DFT results

Calculations on a surface Ta atom (bonded to 5 N, and to F of the adsorbate; 0.5 Å below the adsorbate-free surface's top heavy atom; one of 3 alike) beside reacted hexafluorobutadiene (split into C4F2 (on N and Ta) and 4 × F (on Ta)) on distorted, bare (100) slab of cubic TaN (at a coverage of 0.65/nm²) with r2SCAN+rVV10 (remark: the thin slab distorts; the surface is metastable, as it has a lower form; other products may be lower) yield a shortest Ta–N bond of 2.14 angstrom, a maximum bond distance r_max(Ta–N) of 2.34 angstrom and an interatomic distance of the Ta-F bond (substrate to adsorbate) of 1.91 angstrom.